Q: What does optB88-vdW//rev-vdW-DF2 give for SiH3Cl(ads) → SiH2Cl(ads) + H(ads) on MoSi2(112) (tetragonal, Si termination, F precoverage 16.9 nm⁻²) (supercell area of 1.24 nm²) (remark: the same calculation in rev-vdW-DF2 missed its lab check on clean surfaces' barriers; the surface itself rearranges; the layer rearranges into a higher form than its reference, and a lower one may exist; the layer has a lower arrangement that the search missed; may include a further rebuilding of the surface)?
A: The reverse activation barrier from the separately adsorbed products is 0.86 eV.

Task: estimate the rev-vdW-DF2 result for the reaction H2* → 2 H* on Rh(111) precovered with 4.0 CHC per nm² (1.01 nm² cell) (remark: this method missed its lab check on clean surfaces' barriers; the surface itself rearranges; the top lies below the separated reactants or products).
Answer: reverse activation barrier from the separately adsorbed products 0.78 eV, TS energy vs. gas-phase reactant -0.30 eV and ΔΔE_TS (covered − clean, each vs. gas phase) 0.15 eV

Q: What does optB88-vdW//rev-vdW-DF2 give for the reaction WOCl4* + Si* → WOCl3* + SiCl* on Si-terminated tetragonal WSi2(112) precovered with 12.1 O per nm² (supercell area of 1.24 nm²) (remark: the same calculation in rev-vdW-DF2 missed its lab check on clean surfaces' barriers; the surface itself rearranges; the layer rearranges into a higher form than its reference, and a lower one may exist; an adsorbed state may be short-lived; the barrier may be far too high, as the path may not begin at the reactant's lowest pose; may include a further rebuilding of the surface; a lower path may have been missed)?
A: The reverse activation barrier from the separately adsorbed products is 3.73 eV.

Task: estimate the rev-vdW-DF2 result for the dissociation of adsorbed Si2H6 into adsorbed SiH3SiH2 and H on Cl-precovered Mo(321) (7.2 Cl atoms per nm²) (supercell area of 1.11 nm²) (remark: this method missed its lab check on clean surfaces' barriers; the layer rearranges into a higher form than its reference, and a lower one may exist; an adsorbate has partly split; an adsorbed state may be short-lived).
Answer: reverse activation barrier from the separately adsorbed products 1.59 eV

Task: estimate the optB88-vdW//rev-vdW-DF2 result for CHCCHCC* → CHCC* + CHC* on the Al/Ir-terminated IrAl(110) surface with 15.6 preadsorbed Al atoms/nm² (supercell area of 1.02 nm²) (remark: the same calculation in rev-vdW-DF2 missed its lab check on clean surfaces' barriers; the surface itself rearranges; the barrier may be too high, as the path starts above the reactants' lowest state; the products may have a lower form, or attract).
Answer: reverse activation barrier from the separately adsorbed products 0.66 eV

Task: estimate the rev-vdW-DF2 result for Cl loss from MoOCl3* to give MoOCl2* and Cl* on the Si-terminated (110) facet of Mo3Si already carrying 17.7 Si adatoms per nm² (supercell area of 1.35 nm²) (remark: this method missed its lab check on clean surfaces' barriers; the surface itself rearranges; the layer rearranges into a higher form than its reference, and a lower one may exist; the search may have missed a lower arrangement of the layer; only an estimate, as no saddle converged).
Answer: reverse activation barrier from the separately adsorbed products 0.48 eV, TS energy vs. gas-phase reactant -2.76 eV and ΔΔE_TS (covered − clean, each vs. gas phase) 0.34 eV

Task: estimate the RPBE//rev-vdW-DF2 result for HI* → H* + I* on CO-precovered Ru(0001) (9.8 CO/nm²) (supercell area of 1.02 nm²) (remark: the saddle is mainly another motion than the bond's breaking).
Answer: reverse activation barrier from the separately adsorbed products 1.62 eV

Task: estimate the rev-vdW-DF2 result for SiH2I2(ads) → SiH2I(ads) + I(ads) over I-precovered (5.1 per nm²) Co/Si-terminated CoSi(100) (supercell area of 1.17 nm²) (remark: this method missed its lab check on clean surfaces' barriers; the layer rearranges into a higher form than its reference, and a lower one may exist; the search may have missed a lower arrangement of the layer; only an estimate, as no saddle converged).
Answer: reverse activation barrier from the separately adsorbed products 0.44 eV

Task: estimate the RPBE//rev-vdW-DF2 result for SiH3Cl* → SiH2Cl* + H* over Si-terminated TaSi2(10-12) in the presence of 7.9 CH3 per nm² (supercell area of 1.53 nm²) (remark: the surface itself rearranges; the layer has a lower arrangement that the search missed).
Answer: reverse activation barrier from the separately adsorbed products 1.00 eV

Task: estimate the r2SCAN+rVV10//rev-vdW-DF2 result for the reaction CH* → C* + H* on Ni-terminated δ-Ni2Si(100) (axes b < a < c) precovered with 13.4 Si per nm² (supercell area of 1.05 nm²) (remark: the same calculation in rev-vdW-DF2 missed its lab check on clean surfaces' barriers; the surface itself rearranges).
Answer: reverse activation barrier from the separately adsorbed products 1.64 eV

Task: estimate the optB88-vdW//rev-vdW-DF2 result for the reaction CH2N* → HCN* + H* on Ru/Si-terminated CsCl-type RuSi(110) precovered with 14.4 Si per nm² (0.97 nm² cell) (remark: the same calculation in rev-vdW-DF2 missed its lab check on clean surfaces' barriers; the surface itself rearranges).
Answer: reverse activation barrier from the separately adsorbed products 1.24 eV

Task: estimate the r2SCAN+rVV10//rev-vdW-DF2 result for the reaction SiH3CH3* → CH3* + SiH3* on Si-terminated NbSi2(10-12) precovered with 13.7 Si per nm² (1.53 nm² cell) (remark: the same calculation in rev-vdW-DF2 missed its lab check on clean surfaces' barriers; the surface itself rearranges; the layer rearranges into a higher form than its reference, and a lower one may exist; the layer has a lower arrangement that the search missed).
Answer: reverse activation barrier from the separately adsorbed products 2.71 eV

Q: What does r2SCAN+rVV10//rev-vdW-DF2 give for H loss from adsorbed CH2CHCH to give CH2CCH* and H* on the Al/Rh termination of RhAl(110) after preadsorption of 5.9 Al(CH3)/nm² (supercell area of 1.01 nm²) (remark: the same calculation in rev-vdW-DF2 missed its lab check on clean surfaces' barriers; an adsorbed state may be short-lived; the barrier may be far too high, as the path may not begin at the reactant's lowest pose; the layer rearranges into a higher form than its reference, and a lower one may exist; only an estimate, as no saddle converged)?
A: The reverse activation barrier from the separately adsorbed products is 1.05 eV.

Q: What does RPBE//rev-vdW-DF2 give for the reaction SiH4* → SiH3* + H* on Si-terminated PtSi(011) (axes b < a < c) precovered with 3.8 CH2CHCH2 per nm² (supercell area of 1.58 nm²) (remark: the barrier may be too low, as DFT didn't follow the whole path)?
A: The reverse activation barrier from the separately adsorbed products is 1.82 eV and the TS energy vs. gas-phase reactant is 1.28 eV.

Q: What does rev-vdW-DF2 give for CH3C(CH2)N* → CH3CN* + CH2* on N-precovered, Si-terminated CoSi2(111) (5.4 N/nm²) (supercell area of 1.12 nm²) (remark: this method missed its lab check on clean surfaces' barriers; the surface itself rearranges; the layer rearranges into a lower form than its reference; the layer has a lower arrangement that the search missed; the barrier may be too high, as the path starts above the reactants' lowest state; may include a further rebuilding of the surface; the layer is metastable)?
A: The reverse activation barrier from the separately adsorbed products is 1.12 eV.

Q: What does rev-vdW-DF2 give for the reaction Al(CH3)2Cl* → Al(CH3)2* + Cl* on Al/Ni-terminated NiAl(110) precovered with 12.8 Al per nm² (0.94 nm² cell) (remark: this method missed its lab check on clean surfaces' barriers; an adsorbed state may be short-lived; the surface itself rearranges; further bonds break past the saddle)?
A: The reverse activation barrier from the separately adsorbed products is 0.12 eV.